## zincblende ZnS (F-43m, no. 216), +3% uniaxial strain along [001]
GW (G0W0 from PBE) results
calculated smallest valence-to-conduction band gap at the same k-point: 3.267 eV
measured: unstrained ZnS (zinc blende, F-43m): band gap 3.7 eV

## TiWMoAl (F-43m, no. 216)
EAM (force field) results
modulus of rigidity (Hill average): 55.73 GPa
isotropic Young's modulus in the Voigt–Reuss–Hill (VRH) scheme: 149.9 GPa
elastic modulus C11: 207.5 GPa
elastic modulus C12: 137.2 GPa
elastic modulus C44: 75.94 GPa
isotropic Poisson ratio (VRH): 0.344